amorphous In-Ga-Zn-O (In:Ga:Zn = 1:2:1), O atom (bonded to 2 In, 1 Ga and 1 Zn; to 2 In and 2 Ga without the defect; 2.30 Å from the defect) at an O vacancy holding one H (charge +1; as H on metal; the missing O was bonded to 1 In and 2 Zn; nearest metals Zn at 1.9 Å, In at 1.9 Å, Zn at 1.9 Å, Ga at 3.5 Å and Ga at 3.7 Å) by DFT-r2SCAN (remark: not checked against measurements; a learned potential made the glass; includes a lasting rearrangement of the glass; without the cell's charged background, about 0.2 eV higher per unit of positive charge; with the core hole its sign may differ) => O 1s BE shift (initial state only) vs. mean O BE of the defect-free film -0.10 eV, initial-state oxygen 1s core-electron binding energy minus that of the same atom without the defect -0.21 eV
a-InGaZnO4 (low density, 5.24 g/cc), O atom (bonded to 1 In, 1 Ga and 2 Zn; to 1 Ga and 2 Zn without the defect; 3.26 Å from the defect) at interstitial H (charge +1; as a hydroxyl; nearest metals Zn at 2.4 Å, Zn at 2.4 Å, Zn at 2.7 Å, In at 2.8 Å and Ga at 2.9 Å) by DFT-r2SCAN (remark: not checked against measurements; a learned potential made the glass; includes a lasting rearrangement of the glass; without the cell's charged background, about 0.2 eV higher per unit of positive charge; with the core hole its sign may differ) => O 1s BE shift (initial state only) vs. mean O BE of the defect-free film 0.33 eV, initial-state oxygen 1s core-electron binding energy minus that of the same atom without the defect 0.74 eV
amorphous In-Ga-Zn oxide (In:Ga:Zn = 1:3:6), O atom (bonded to 1 In, 1 Ga and 1 Zn; 2.91 Å from the defect) at an O vacancy with one H 2.9 Å away (charge -1; as H on metal; the missing O was bonded to 1 Ga and 3 Zn; the metals nearest to the vacant site are Zn at 1.7 Å, Ga at 1.7 Å, Zn at 1.7 Å, Zn at 2.6 Å and Zn at 2.9 Å) by DFT-r2SCAN (remark: not checked against measurements; a learned potential made the glass; metals trap two of the electrons, and in HSE06 such forms are almost never as stable as charge +1; without the cell's charged background, about 0.2 eV higher per unit of positive charge; with the core hole its sign may differ) => O 1s BE shift (initial state only) vs. mean O BE of the defect-free film -0.46 eV, initial-state oxygen 1s core-electron binding energy minus that of the same atom without the defect -0.36 eV
amorphous In-Ga-Zn-O (In:Ga:Zn = 1:4:1), O atom (bonded to 1 In and 2 Ga; 3.29 Å from the defect) at an O vacancy (charge 0; the missing O was bonded to 1 Ga and 2 Zn; nearest metals Zn at 1.5 Å, Ga at 1.7 Å, Zn at 1.9 Å, Ga at 3.2 Å and In at 3.6 Å) by DFT-r2SCAN (remark: not checked against measurements; a learned potential made the glass; includes a lasting rearrangement of the glass; with the core hole its sign may differ) => O 1s BE shift (initial state only) vs. mean O BE of the defect-free film 0.53 eV, initial-state oxygen 1s core-electron binding energy minus that of the same atom without the defect -0.07 eV
a-GaZnO (Ga:Zn = 2:1), O atom (bonded to 2 Ga and 1 Zn; 1.60 Å from the defect) at an O vacancy (charge 0; the missing O was bonded to 3 Ga; nearest metals Ga at 1.4 Å, Ga at 2.2 Å, Ga at 2.8 Å, Zn at 3.3 Å and Ga at 3.3 Å) by DFT-r2SCAN (remark: not checked against measurements; a learned potential made the glass; with the core hole its sign may differ) => O 1s BE shift (initial state only) vs. mean O BE of the defect-free film -0.32 eV, initial-state oxygen 1s core-electron binding energy minus that of the same atom without the defect -0.34 eV
a-InZnO (In:Zn = 1:3), O atom (bonded to 4 Zn; 3.89 Å from the defect) at an O vacancy (charge +2; the missing O was bonded to 4 Zn; nearest metals Zn at 1.5 Å, Zn at 1.9 Å, Zn at 2.8 Å, Zn at 2.9 Å and Zn at 3.0 Å) by DFT-r2SCAN (remark: not checked against measurements; a learned potential made the glass; includes a lasting rearrangement of the glass; without the cell's charged background, about 0.2 eV higher per unit of positive charge; with the core hole its sign may differ) => O 1s BE shift (initial state only) vs. mean O BE of the defect-free film 0.58 eV, initial-state oxygen 1s core-electron binding energy minus that of the same atom without the defect 0.60 eV
amorphous In-Ga-Zn oxide (In:Ga:Zn = 5:1:6), O atom (bonded to 3 In and 1 Zn; 2.71 Å from the defect) at an O vacancy (charge 0; the missing O was bonded to 2 In and 2 Zn; nearest metals In at 1.6 Å, In at 1.9 Å, Zn at 2.3 Å, Zn at 2.7 Å and Zn at 2.9 Å) by DFT-r2SCAN (remark: not checked against measurements; a learned potential made the glass; with the core hole its sign may differ) => O 1s BE shift (initial state only) vs. mean O BE of the defect-free film -0.32 eV, initial-state oxygen 1s core-electron binding energy minus that of the same atom without the defect 0.13 eV
a-InZnO (In:Zn = 1:2), O atom (bonded to 1 In and 3 Zn; 3.47 Å from the defect) (the lower in shift of 2 such) at an O vacancy with one H 4.2 Å away (charge -1; as H on metal; the missing O was bonded to 2 In and 2 Zn; the metals nearest to the vacant site are In at 1.6 Å, Zn at 2.0 Å, Zn at 2.5 Å, In at 3.1 Å and Zn at 3.3 Å) by DFT-r2SCAN (remark: not checked against measurements; a learned potential made the glass; it may ionize in a larger cell; metals trap two of the electrons, and in HSE06 such forms are almost never as stable as charge +1; without the cell's charged background, about 0.2 eV higher per unit of positive charge; with the core hole its sign may differ) => O 1s BE shift (initial state only) vs. mean O BE of the defect-free film -0.39 eV, initial-state oxygen 1s core-electron binding energy minus that of the same atom without the defect -0.40 eV